Computed values

bare W(110) versus amorphous Si3N4 with 4.3 NH2 and 4.3 NH per nm², initial uptake of bis(cyclopentadienyl)dihydridomolybdenum after the inhibitor acetylacetone (enol) (100 Pa; a full layer wherever it stays), precursor at 10 Pa by transition-state theory on rev-vdW-DF2//r²SCAN+rVV10 (no better than guessing on published processes) (remark: this method missed its lab check on sticking probabilities; first steps on ideal surfaces, not a film's selectivity; one patch of a glass that a learned potential made; the slab has a lower form; this approach missed its lab check on selectivity; uptake on W(110) may be too high) -> log10 uptake rate on W(110) minus log10 uptake rate on Si3N4 at 150 °C -9.1, log10 uptake rate on W(110) minus log10 uptake rate on Si3N4 at 250 °C -7.3, log10 uptake rate on W(110) minus log10 uptake rate on Si3N4 at 350 °C -6.0